Formula & Symmetry & Case & Theory & Single-grain lattice thermal conductivity κ$_l$ (a axis, 100 nm grain) [W/m-K] & Lattice thermal conductivity along the b axis within a single 100 nm grain [W/m-K] & Intragrain lattice thermal conductivity along c for a grain size of 100 nm [W/m-K] \\
\hline
NbGaMnO$_6$ & #102 & at 300 K & r2SCAN+U & 6.1 & 6.1 & 5.8 \\
HfCuYS$_4$ & #74 & at 300 K & DFT (r2SCAN) & 1.8 & 1.4 & 1.3 \\
MoVAlO$_7$ & #62 & at 600 K & DFT (r2SCAN) & 1.2 & 2.9 & 1.1 \\
CdBa$_2$S$_3$ & #62 & at 300 K & r2SCAN+rVV10 & 1.3 & 2.0 & 1.0 \\
Y$_2$TeO$_6$ & #19 & at 600 K & DFT (r2SCAN) & 2.0 & 1.9 & 1.9 \\
Sr4TeSe3 & P2/c & at 300 K & r2SCAN+rVV10 & 4.2 & 3.8 & 4.2 \\
Na$_2$Si$_2$O$_5$ & #14 & at 300 K & DFT (r2SCAN) & 3.4 & 3.9 & 1.6 \\
PtNiO$_4$ & #65 & at 600 K & r2SCAN+U & 7.3 & 3.9 & 23 \\
Cd$_4$Se$_3$S & #31 & at 300 K & r2SCAN+rVV10 & 2.1 & 2.1 & 2.3 \\
BiLa$_3$O$_3$ & #12 & at 600 K & DFT (r2SCAN) & 0.87 & 1.4 & 0.80 \\
Zn$_2$BaSi$_2$O$_7$ & #63 & at 300 K & DFT (r2SCAN) & 2.4 & 1.5 & 2.2 \\
beta-V$_2$Cu$_3$O$_8$ & - & at 600 K & DFT (r2SCAN) & 2.8 & 3.2 & 1.8 \\